First-principles data

Formula & Space group & Theory & Remark & Energy of mixing from TaWB and MoWB in the P4/mbm structure [meV/atom] \\
\hline
TaMoW2B2 & Cmmm & HSE12s+SOC & doubtful: it includes the strain energy of another functional's geometry & -8.195 \\